First-principles data

According to transition-state theory on rev-vdW-DF2//r2SCAN+rVV10, (2,4-dimethylpentadienyl)(ethylcyclopentadienyl)ruthenium adsorbed on a full inhibitor layer of (dimethylamino)trimethylsilane (bound by SiMe3(NMe2) + H* → SiC3H9* + C2H7N; 2.8 per nm²), less one molecule per cell, on a-SiO2 with a surface OH coverage of 4.1 per nm² (1.45 nm² periodic slab, gas held at 10 Pa) (remark: not checked against measurements; one patch of a glass that a learned potential made; the slab has a lower form; with estimated vibrations) has a log10 of the equilibrium site occupancy (fraction of sites) by the intact molecule at 250 °C, neglecting reactions of -9.1.

According to r2SCAN ΔSCF on r2SCAN+rVV10 geometries, a Cl atom (in ClMoO2; bonded to Mo) of reacted MoO2Cl2 (split into ClMoO2 (on Ga and O) and Cl (on Zn)) on clean amorphous InGaZnO4 surface (adsorption density 0.86 nm⁻²) (remark: not checked against measurements; one small patch, and a learned potential made the glass; other products may be lower) has an EB(Cl 2p3/2) − EB(Cl 2p3/2, Cl bonded to Mo in MoO2Cl2 gas) of -0.52 eV, an initial-state contribution to the Cl 2p3/2 core-level shift relative to Cl bonded to Mo in gas-phase MoO2Cl2 of 0.74 eV and a final-state component ΔE_final of the Cl 2p3/2 shift from Cl bonded to Mo in MoO2Cl2 gas of -1.26 eV.

According to HSE06, an O vacancy with 2 N in place of 2 O beside it near the interface of amorphous SiO2 on amorphous InGaZnO4 (model 2) (1.2 Å into the amorphous InGaZnO4 from interface 1) (remark: one site in one model; this method missed its lab check) has an isotropic 14N hyperfine splitting constant of the atom bearing the most spin density, in the +1 charge state of 32.1 MHz.

At the HSE06 level, an O vacancy near the interface of SiO2 on polar 4H-SiC surfaces (0.7 Å into the amorphous SiO2 from interface 2, the C face, (000-1), of 4H-SiC against SiO2, at a site bonded to 1 C + 1 Si) (remark: one site in one model; one charge is only metastable; this method missed its lab check; includes rebonding) shows a Franck–Condon level for +1 → 0 above the valence band top of 4H-SiC of 1.55 eV, a relaxation energy after the vertical transition from charge +1 to 0 of 2.21 eV and a configuration-coordinate difference ΔQ between the +1 and 0 charge states of 7.4 amu^½ Å.